Relaxed structures from a DFT study of the reaction GaCl3(g) + H* → GaCl2* + HCl(g) (exchange with a surface group; the molecule's Cl atom bonds to the surface group's H atom, and the rest of the molecule stays on the surface) at a surface N atom on H-covered AlN(000-1); H on three top atoms in four

They can include metastable forms, forms that only their symmetry keeps from distorting, and reference structures, such as a clean host or a free molecule. Many lattices were held, and may come from another functional. Learned potentials proposed many of the starting structures, and made any amorphous part.

A slab (48 Al, 2 Cl, 1 Ga, 26 H and 51 N atoms), relaxed in r2SCAN+rVV10 with the first 45 atoms held:
128
Lattice="10.7519 0 0 -5.3759 9.3114 0 0 0 25" pbc="T T F"
H 0.842 0.057 6
H 2.317 0.795 6
H 7.594 2.252 6
H 6.218 3.161 6
H 7.692 3.899 6
H 2.218 5.356 6
H 0.842 6.265 6
H 2.317 7.003 6
H -3.158 8.459 6
N 1.792 0 6.337
N 7.168 3.104 6.337
N 1.792 6.208 6.337
H 7.168 0 6.707
H -0.896 1.552 6.707
H 4.48 1.552 6.707
H 1.792 3.104 6.707
H -0.896 4.656 6.707
H 4.48 4.656 6.707
H -3.584 6.208 6.707
H -0.896 7.76 6.707
H 4.48 7.76 6.707
Al 1.792 0 8.287
Al 7.168 0 8.287
Al -0.896 1.552 8.287
Al 4.48 1.552 8.287
Al 1.792 3.104 8.287
Al 7.168 3.104 8.287
Al -0.896 4.656 8.287
Al 4.48 4.656 8.287
Al -3.584 6.208 8.287
Al 1.792 6.208 8.287
Al -0.896 7.76 8.287
Al 4.48 7.76 8.287
N 3.584 0 8.875
N 8.96 0 8.875
N 0.896 1.552 8.875
N 6.272 1.552 8.875
N -1.792 3.104 8.875
N 3.584 3.104 8.875
N 0.896 4.656 8.875
N 6.272 4.656 8.875
N -1.792 6.208 8.875
N 3.584 6.208 8.875
N -4.48 7.76 8.875
N 0.896 7.76 8.875
Al 3.586 3.102 10.746
Al -1.794 6.214 10.744
Al 3.577 0.001 10.772
Al 8.96 -0.001 10.754
Al 0.9 1.542 10.762
Al 6.274 1.552 10.767
Al 8.951 3.096 10.76
Al 0.896 4.657 10.757
Al 6.275 4.651 10.765
Al 3.586 6.21 10.755
Al -4.476 7.772 10.768
Al 0.898 7.761 10.753
N -0.905 4.657 11.342
N 1.792 0.004 11.416
N -0.89 1.547 11.378
N 4.48 1.551 11.374
N 1.794 3.099 11.358
N 7.165 3.098 11.387
N 4.476 4.658 11.37
N -3.586 6.213 11.361
N 1.795 6.216 11.364
N -0.886 7.762 11.38
N 4.479 7.76 11.377
N 1.793 9.304 11.388
Al 1.794 3.09 13.229
Al -0.924 4.651 13.205
Al 4.484 4.656 13.247
Al 1.798 6.219 13.233
Al 7.151 6.22 13.235
Al 1.791 0.016 13.333
Al 4.484 1.539 13.255
Al -0.875 1.563 13.261
Al 7.164 3.092 13.285
Al -0.884 7.767 13.261
Al 4.486 7.76 13.254
Al 1.788 9.301 13.272
N -1.778 3.102 13.846
N 0.882 4.661 13.762
N 6.27 4.672 13.844
N 8.965 0.004 13.895
N 6.262 1.523 13.877
N 0.896 1.594 13.928
N 3.583 3.101 13.873
N -1.8 6.215 13.851
N 3.578 6.21 13.875
N 0.908 7.736 13.937
N 6.257 7.751 13.885
N -1.766 9.305 13.892
Al 0.857 4.642 15.58
Al 3.56 3.11 15.749
Al 8.883 3.098 15.738
Al 6.319 4.595 15.733
Al -1.815 6.21 15.71
Al 3.566 6.191 15.748
Al 3.523 0.001 15.79
Al 8.975 0.017 15.759
Al 6.293 1.597 15.772
Al 0.926 7.672 15.837
Al -4.45 7.835 15.781
Al 0.961 1.579 15.88
N -0.915 4.658 16.22
N 1.793 0.022 16.309
N 4.472 1.555 16.34
N 7.164 3.094 16.271
N 4.511 4.655 16.276
N 7.157 6.213 16.32
N 4.465 7.752 16.345
N -0.895 1.575 16.358
N 1.801 3.247 16.423
N 1.797 6.072 16.411
N -0.895 7.737 16.358
N 1.795 9.283 16.362
H -0.857 4.651 17.246
H 4.571 4.639 17.301
H 7.179 6.183 17.344
H 7.191 0.024 17.386
H 4.45 1.594 17.364
H 9.809 1.615 17.382
H -0.955 7.7 17.381
H 4.467 7.741 17.37
Ga 1.885 4.654 17.874
Cl 0.154 4.696 19.238
Cl 3.563 4.733 19.28
